Simulation summary

low-density a-InGaZnO4 (ρ = 5.53 g/cm³), O atom (bonded to 2 In and 2 Zn; 3.85 Å from the defect) at an O vacancy (charge 0; the missing O was bonded to 3 In and 1 Ga; nearest metals In at 2.2 Å, Ga at 2.2 Å, In at 2.4 Å, In at 2.8 Å and In at 3.0 Å); r2SCAN meta-GGA (remark: such values missed their lab check; a learned potential made the glass); quadrupole coupling C_Q of ¹⁷O -3.55 MHz; field-gradient asymmetry η 0.20